DFT results

tetragonal RhSc4Mg3 in P4/mmm, No. 123
functional: PET-OMat-S (machine-learned potential)
isotropic shear modulus μ (Hill approximation): 31.22 GPa
Young's modulus (Voigt–Reuss–Hill average): 79.02 GPa
c11: 104.4 GPa
c12: 38.71 GPa
c13: 42.66 GPa
c33: 63.18 GPa

CoIr2Ge4, (110)-cut slab, ~10 Å thick, indexed on the ordered crystal's axes, outermost Ge replaced by Si
functional: r²SCAN
N(E) within ~0.2 eV of EF: 0.596 states/eV per atom

orthorhombic Al3NiCoIr (010) surface in Amm2, No. 38, d_slab = 6.2 Å
functional: r²SCAN
surface energy: 2.01 J m⁻²

HfTaV2S8 in P2/m, sheet, 1 layer
functional: HSE06+D3(BJ)
remark: doubtful: this k-mesh is coarse for a metal
E_vac − EF: 6.24 eV

tetragonal Al5Ni2Nb (100) surface in I4/mmm, No. 139, d_slab = 3.9 Å
functional: HSE
remark: doubtful: it includes the strain energy of another functional's geometry
surface energy: 1.92 J m⁻²

SrHOBr in P63mc, (11-20) surface, 10.4 Å film
functional: HSE
electron affinity χ: 1.50 eV

tetragonal Sn3GaRh4La2 in P-4m2, No. 115
functional: r²SCAN
lattice parameter a: 4.451 Å
c lattice constant: 10.68 Å

orthorhombic In3As2Sb in Cmc2_1, No. 36, Pb at the In position (PbIn) (site 3 of 3), 8.33% Pb doping
functional: HSE
calculated energy gap between occupied and unoccupied states: 0.000 eV

monoclinic VLuO4 (001) surface in P2/c, No. 13, d_slab = 5.1 Å
functional: r2SCAN-L
electron affinity χ: 4.42 eV

CsCuF3 in P4/mbm
functional: SevenNet-0 (machine-learned potential)
atomic volume: 17.5 A^3/atom

Cu2Sb-type MnAlGe in P4/nmm, In substituting for Al, 1 in 8
functional: MACE-MPA-0 (machine-learned potential)
substitutional energy: 1.08 eV

orthorhombic Cu2Ni5Ru in Immm, No. 71
functional: vdW-DF2
magnetization M: 0.22 μ_B/atom

CaY2O4 in Fd-3m
functional: GGA-PBEsol
longitudinal acoustic velocity (polycrystalline average): 6.547 km/s
shear sound speed (polycrystalline): 3.358 km/s
elastic Debye temperature θD: 449.0 K

zinc-blende GaN in F-43m, No. 216, Sb at the Ga position (SbGa), substitution level 1/16
functional: DD-RSH-CAM
calculated widest gap in the density of states around EF: 1.890 eV
calculated energy gap between occupied and unoccupied states: 1.699 eV
measured: undoped GaN (cubic, F-43m): band gap = 3.23 eV (300 K)

triclinic ordered GeS0.375Se0.625 in P1, No. 1, neutral S vacancy (VS) (site 1 of 2), 32-atom supercell, referenced to the pure elements
functional: HSE
remark: doubtful: it includes the strain energy of another functional's geometry
formation enthalpy: 2.34 eV

monoclinic Ga3Cu4ScO8 in P2/m, No. 10
functional: HSEsol
calculated widest gap in the density of states around EF: 2.519 eV
calculated energy gap between occupied and unoccupied states: 2.519 eV

tetragonal ZnAuTi4 (110) surface in P4/mmm, No. 123, d_slab = 6.4 Å
functional: GGA-PBEsol
N(E) within ~0.2 eV of EF: 1.711 states/eV per atom

monoclinic Pt7Rh3 (100) surface in C2/m, No. 12, d_slab = 13.7 Å
functional: r²SCAN
N(E) within ~0.2 eV of EF: 1.749 states/eV per atom

tetragonal La5PSe4 in I4/mmm, No. 139, neutral Se vacancy (VSe) (site 1 of 2), 30-atom supercell, referenced to the pure elements
functional: GGA-PBEsol
formation enthalpy: 4.71 eV

cubic V4N in Pm-3m, No. 221
functional: HSE
N(E) within ~0.4 eV of EF: 0.749 states/eV per atom
c11: 120.3 GPa
c12: 334.8 GPa
c44: -269.1 GPa

monoclinic GaZnAgS3 (010) surface in Cm, No. 8, d_slab = 7.6 Å
functional: GGA-PBEsol
surface energy: 0.40 J m⁻²

NiTa2F12 in P-1, sheet, 1 layer
functional: r²SCAN
magnetization M: 0.13 μ_B/atom

monoclinic Cu2MgSiS3Se in Cm, No. 8, O at the S position (OS) (site 1 of 2), substitution level 1/15
functional: GGA-PBEsol
remark: doubtful: it relaxed to a cell whose proportions differ from the given one's by over 8%
substitutional energy: -1.72 eV

cubic ScBa2AsO6 in Fm-3m, No. 225, P at the As position (PAs), substitution level 1/4
functional: HSE
calculated widest gap in the density of states around EF: 4.430 eV
calculated energy gap between occupied and unoccupied states: 4.430 eV

trigonal Al2Ga4Ag2Mg3 (10-10) surface in P-3m1, No. 164, d_slab = 7.6 Å
functional: GGA-PBEsol
surface energy: 1.07 J m⁻²

Mn5Si3-type Zr5Si3 in P63/mcm, Fe substituting for Si, 1 in 12
functional: r²SCAN
N(E) within ~0.4 eV of EF: 0.574 states/eV per atom
spin polarisation of the electronic states near the Fermi level: 0.59 %
net spin magnetisation per cell: 2.633 μB
maximum atom-resolved spin moment: 2.706 μB

monoclinic Cd5B3O9Cl in Cm, No. 8, neutral B vacancy (VB) (site 1 of 2), 36-atom supercell, referenced to the pure elements
functional: WC
remark: doubtful: it includes the strain energy of another functional's geometry
formation enthalpy: 9.50 eV

tetragonal Ba2S in P4/nmm, No. 129, neutral Ba vacancy (VBa) (5-fold site), 24-site supercell, μ_S at the S-rich limit
functional: GGA-PBEsol
formation enthalpy: 0.24 eV

rhombohedral SbAt3 in R-3, No. 148, isolated sheet, 1L nanosheet
functional: r2SCAN+D3(BJ)
harmonic mean of the directional hole effective masses: 1.089 m0

davemaoite (CaSiO3) in Pm-3m, No. 221, Y at the Ca position (YCa), 7.14% Y doping
functional: r²SCAN
remark: doubtful: the cell's symmetry or starting geometry may have kept it from a lower structure
lattice parameter a: 3.588 Å
average of the 12 shortest interatomic distances from the doping site: 2.503 Å
relative variation of the volume per atom: 1.448 %

hexagonal Sn2Cu2Pd (11-20) surface in P-6m2, No. 187, d_slab = 6.6 Å
functional: SOGGA
N(E) within ~0.2 eV of EF: 0.474 states/eV per atom

triclinic AlGa6Sb7 in P1, No. 1, Si at the Ga position (SiGa) (site 5 of 6), substitution level 1/12
functional: DFT-LDA
calculated energy gap between occupied and unoccupied states: 0.000 eV